transition-state theory on rev-vdW-DF2//r2SCAN+rVV10 gives the reaction N2H4(g) + C2H5* → N2H3* + C2H6(g) (exchange with a surface group; the molecule's H atom bonds to the surface group's C atom, and the rest of the molecule stays on the surface) at a surface Ga atom on otherwise bare GaN(11-20) (H* on an N next to the site, 1.14 nm² cell) (remark: not checked against measurements) a log10 of the rate coefficient in s⁻¹ for crossing the barrier out of the adsorbed state at 700 °C of 5.5, a log10 of the rate coefficient in s⁻¹ for crossing the barrier out of the adsorbed state at 900 °C of 6.8 and a log10 of the rate coefficient in s⁻¹ for crossing the barrier out of the adsorbed state at 1100 °C of 7.8.
r2SCAN+rVV10 gives the reaction NH2* + H* → NH* + H2(g) (elimination from an adsorbed fragment; the group's H leaves with the other site's H) at two bonded surface atoms (Al-NH2 and N-H) on otherwise bare AlN(10-10) (A = 1.23 nm² per surface cell) (remark: a structure isn't fully relaxed; the surface rearranged as it relaxed) a zero-point correction to the activation barrier, from the start of the path of -0.30 eV.
DFT (r2SCAN) predicts that vacancy-mediated migration of Os in purple gold [Fm-3m, cubic] (Al-site substitutional–vacancy pair, vacancy also on the Al site) (remark: not checked against measurements) has a solute–vacancy binding energy (positive = attractive) of 1.81 eV.
r2SCAN ΔSCF on r2SCAN+rVV10 geometries gives a C atom (in CH3; bonded to 3 H, and to Ir of the surface) of the adsorbed product of the step AlMe2(OiPr) → AlMe(OiPr)* + Me* on bare Ir(111) slab (adsorption density 0.98 nm⁻²) (remark: not checked against measurements; the product may have lower forms) a C 1s core-level shift vs. C bonded to 3 H and Al in gaseous AlMe2(OiPr) (adsorbate-free surface work function added) of -1.32 eV, an initial-state part of the C 1s shift (relative to C bonded to 3 H and Al in gaseous AlMe2(OiPr), after adding the adsorbate-free surface's work function) of 1.71 eV and a final-state (screening) part of the C 1s shift (relative to C bonded to 3 H and Al in gaseous AlMe2(OiPr), after adding the adsorbate-free surface's work function) of -3.03 eV.